DFT results

YNb2O6 [C2/m], (010) surface, 3.8 Å film | GGA-PBEsol | surface formation energy: 0.7 J m⁻²
Ga₂Sc₃Zn [P3̄m1], Pb substituting for Ga (site 2 of 3), 1 in 12 | r²SCAN | density of states N(E) averaged over approximately E_F ± 0.4 eV: 0.522 states/eV per atom
CuTeY₂ [Cmcm] | WC | density of states N(E) averaged over approximately E_F ± 0.2 eV: 0.644 states/eV per atom
AgSnTe₃Y [P2₁/m] | vdW-DF2 | conduction-band effective mass: 0.27 m0
AuPt₄Zn₁₀ [C2/m], neutral Au-on-Pt antisite (site 2 of 2), 45-atom cell, from the pure elements | HSE06 (remark: doubtful: it includes the strain energy of another functional's geometry) | E_f: 1.0 eV
Y5PtS4 [I4/mmm], (100) surface, 5.9 Å film | vdW-DF-cx | calculated E_gap: 0.0 eV
AgScSn [P6̄m2], (112̄0) surface, 4.7 Å film | WC | workfunction: 4.3 eV
SnInS2Br [P21/m], sheet, 1 layer | r2SCAN+rVV10 | valence band maximum below the vacuum level: 6.4 eV
Mg₂Pt [I4/mcm], (101) surface, 18.9 Å film | r²SCAN | workfunction: 3.9 eV
Ga3Se2S [P3m1], P substituting for S (site 2 of 2), 1 in 6 | DD-RSH-CAM | calculated largest gap near E_F: 1.329 eV | calculated energy separation between the highest filled and lowest empty states: 0.155 eV | largest on-site spin moment: 0.286 μB
HfPd2Cu [P4/mmm] | PET-OMat-S (machine-learned potential) | E_f: -0.6 eV atom⁻¹
CoRuCu16 [C2/m] | MACE-MPA-0 (machine-learned potential) | V/N: 12 A^3/atom
AlCu₂GaPd₂Zr₂ [P4̄m2], neutral Al-on-Ga antisite, 32-atom cell, from the pure elements | PET-OMat-S (machine-learned potential) | E_f: -0.3 eV
Pd₂RhSn₃Y₃ [P31m] | HSE06 | density of states N(E) averaged over approximately E_F ± 0.4 eV: 0.302 states/eV per atom
Pd9CuIn2 [P4/mmm], neutral In-on-Pd antisite (site 1 of 4), 24-atom cell | HISS | density of states N(E) averaged over approximately E_F ± 0.4 eV: 0.371 states/eV per atom
Al₃AuPt₂Zr₃ [P31m], Fe substituting for Pt, 1 in 6 | MACE-MPA-0 (machine-learned potential) | substitution energy: 1.9 eV
CFFrO₃Pb [P6̄m2], (112̄0) surface, 10.8 Å film | HSE06 (remark: doubtful: the cells may differ in a second way, such as a distortion that only some of them made, so their differences needn't come from the stated change) | calculated minimum direct energy gap: 4.666 eV
GeSiSn₂ [C2/m] | LDA | density of states N(E) averaged over approximately E_F ± 0.4 eV: 0.158 states/eV per atom
CoTaV [P4/nbm] | HSE06 | density of states N(E) averaged over approximately E_F ± 0.4 eV: 0.678 states/eV per atom
As₄Fe [C2/m] | HSE06 (remark: doubtful: it includes the strain energy of another functional's geometry) | E_f: 0.0 eV atom⁻¹
Cd₂GaNaO₄ [I4̄2m], neutral native O interstitial, 40-atom cell, from the pure elements | r²SCAN | E_f: 1.3 eV
HgSSeZn [R3m], neutral S monovacancy, 28-atom cell, from the pure elements | GGA-PBEsol | E_f: 1.7 eV
CuIr₃ [C2/m], neutral Ir monovacancy (next to 3 Cu and 9 Ir), 36-atom cell, Ir-rich | r²SCAN | E_f: 2.1 eV
SrScSn [P4/nmm], (100) surface, 4.8 Å film | r2SCAN+SOC | workfunction: 2.7 eV